HSE06 hybrid DFT gives a pair made of a Si atom occupying a Hf lattice site and a W atom occupying a Hf lattice site in baddeleyite-type HfO2 (spin magnetic moments of 2 and 1 μB in charge states -2 and -3, respectively, metastable in charge state -2) (remark: the pair isn't bound at some charges; such values missed their lab check) a relaxation energy (charge -2, from the geometry of charge -3) of 0.82 eV, a Huang Rhys factor (charge -2, from the geometry of charge -3) of 18, an effective phonon energy (charge -2, along the -2/-3 configuration coordinate) of 37 meV, a relaxation energy (charge -3, from the geometry of charge -2) of 0.72 eV, a Huang Rhys factor (charge -3, from the geometry of charge -2) of 16 and an effective phonon energy (charge -3, along the -2/-3 configuration coordinate) of 34 meV.

HISS predicts that a pair made of a B atom occupying a Si lattice site and a Ge atom occupying a Si lattice site in alpha-quartz SiO2 (spin magnetic moments of 2 and 1 μB in charge states +1 and 0, respectively, metastable in charge state 0) (remark: from an extrapolated curve; such values missed their lab check) has a relaxation energy (charge +1, from the geometry of charge 0) of 1.45 eV.

r2SCAN meta-GGA predicts that a substitutional Cl atom in diamond (C) (spin magnetic moments of 3 and 2 μB in charge states 0 and -1, respectively) (remark: the spin is unsure; such values missed their lab check) has a relaxation energy (charge 0, from the geometry of charge -1) of 0.41 eV, a Huang Rhys factor (charge 0, from the geometry of charge -1) of 7.5, an effective phonon energy (charge 0, along the 0/-1 configuration coordinate) of 54 meV, a relaxation energy (charge -1, from the geometry of charge 0) of 0.40 eV, a Huang Rhys factor (charge -1, from the geometry of charge 0) of 6.7 and an effective phonon energy (charge -1, along the 0/-1 configuration coordinate) of 60 meV.

HSE06 hybrid DFT predicts that Sn on In's site next to W on In's site in InGaZnO4 (P2/m) (with its cations ordered, on the In site with 6 O neighbours at a mean 2.19 Å and the In site with 6 O neighbours at a mean 2.19 Å, net spin 1 μB at charge +3 and 2 μB at charge +2, in a metastable form at charge +3) (remark: the pair isn't bound at some charges; such values missed their lab check) has a relaxation energy (charge +3, from the geometry of charge +2) of 0.98 eV, a Huang Rhys factor (charge +3, from the geometry of charge +2) of 24, an effective phonon energy (charge +3, along the +3/+2 configuration coordinate) of 36 meV, a relaxation energy (charge +2, from the geometry of charge +3) of 0.96 eV, a Huang Rhys factor (charge +2, from the geometry of charge +3) of 24 and an effective phonon energy (charge +2, along the +3/+2 configuration coordinate) of 35 meV.

HSE06 hybrid DFT predicts that a Rh atom occupying a Ti lattice site in rutile TiO2 (P4_2/mnm, no. 136) (spin magnetic moments of 1 and 0 μB in charge states 0 and -1, respectively) (remark: depends on the cell's size; such values missed their lab check) has a relaxation energy (charge 0, from the geometry of charge -1) of 0.69 eV, a Huang Rhys factor (charge 0, from the geometry of charge -1) of 16, an effective phonon energy (charge 0, along the 0/-1 configuration coordinate) of 33 meV, a relaxation energy (charge -1, from the geometry of charge 0) of 0.70 eV, a Huang Rhys factor (charge -1, from the geometry of charge 0) of 16 and an effective phonon energy (charge -1, along the 0/-1 configuration coordinate) of 34 meV.

DD-r2SCAN gives Ta at an interstitial site in zinc-blende GaAs (spin magnetic moments of 2 and 1 μB in charge states +1 and 0, respectively) (remark: such values missed their lab check) a relaxation energy (charge +1, from the geometry of charge 0) of 0.20 eV, a Huang Rhys factor (charge +1, from the geometry of charge 0) of 17, an effective phonon energy (charge +1, along the +1/0 configuration coordinate) of 11 meV, a relaxation energy (charge 0, from the geometry of charge +1) of 0.19 eV, a Huang Rhys factor (charge 0, from the geometry of charge +1) of 15 and an effective phonon energy (charge 0, along the +1/0 configuration coordinate) of 12 meV.

HISS predicts that Be on Ga's site next to Mg on Ga's site in wurtzite GaN (P63mc) (net spin 0 μB at charge 0 and 1 μB at charge -1) (remark: one charge is never the lowest (negative U); the spin is unsure; from an extrapolated curve; such values missed their lab check) has a relaxation energy (charge 0, from the geometry of charge -1) of 1.50 eV and a relaxation energy (charge -1, from the geometry of charge 0) of 4.20 eV.

HISS predicts that a pair made of a substitutional Bi atom and the Si self-interstitial in diamond cubic Si (Fd-3m, no. 227) (spin magnetic moments of 1 and 0 μB in charge states +2 and +1, respectively, metastable in charge state +1) (remark: one charge is never the lowest (negative U); it has rearranged away from the named sites; the pair isn't bound at some charges; such values missed their lab check) has a relaxation energy (charge +2, from the geometry of charge +1) of 0.32 eV, a Huang Rhys factor (charge +2, from the geometry of charge +1) of 16, an effective phonon energy (charge +2, along the +2/+1 configuration coordinate) of 20 meV, a relaxation energy (charge +1, from the geometry of charge +2) of 0.22 eV, a Huang Rhys factor (charge +1, from the geometry of charge +2) of 15 and an effective phonon energy (charge +1, along the +2/+1 configuration coordinate) of 15 meV.

DD-r2SCAN predicts that a pair made of a S atom occupying an O lattice site and a vacant Ga site in beta-Ga2O3 (C2/m, no. 12) (Ga site with 4 O neighbours at a mean 1.84 Å and O site with 3 Ga neighbours at a mean 1.87 Å, magnetic moment 0 μ_B at q = +1 and 1 μ_B at q = 0) (remark: one charge is never the lowest (negative U); the same atoms are lower as another defect; a lower electronic state was found; it has rearranged away from the named sites; from an extrapolated curve; such values missed their lab check) has a relaxation energy (charge 0, from the geometry of charge +1) of 2.94 eV and a Huang Rhys factor (charge 0, from the geometry of charge +1) of 71.

DD-r2SCAN predicts that a Pd atom occupying a Sn lattice site in rutile SnO2 (P4_2/mnm, no. 136) (spin magnetic moments of 0 and 1 μB in charge states 0 and -1, respectively) (remark: such values missed their lab check) has a relaxation energy (charge 0, from the geometry of charge -1) of 1.12 eV, a Huang Rhys factor (charge 0, from the geometry of charge -1) of 19, an effective phonon energy (charge 0, along the 0/-1 configuration coordinate) of 55 meV, a relaxation energy (charge -1, from the geometry of charge 0) of 1.15 eV, a Huang Rhys factor (charge -1, from the geometry of charge 0) of 21 and an effective phonon energy (charge -1, along the 0/-1 configuration coordinate) of 49 meV.

HISS gives a F atom occupying an O lattice site in hexagonal La2O3 (P-3m1, no. 164) (O site surrounded by 6 La atoms averaging 2.73 Å away, m_tot(q = +1) = 0 μB, m_tot(q = 0) = 1 μB) (remark: from an extrapolated curve; such values missed their lab check) a relaxation energy (charge 0, from the geometry of charge +1) of 0.87 eV and a Huang Rhys factor (charge 0, from the geometry of charge +1) of 25.

HISS predicts that C on O's site next to interstitial H in HfZrO4 (Pc) (on the O site with 1 Hf + 2 Zr neighbours at a mean 2.11 Å, net spin 0 μB at charge +1 and 1 μB at charge 0) (remark: a lower electronic state was found; one charge is never the lowest (negative U); such values missed their lab check) has a relaxation energy (charge +1, from the geometry of charge 0) of 2.79 eV.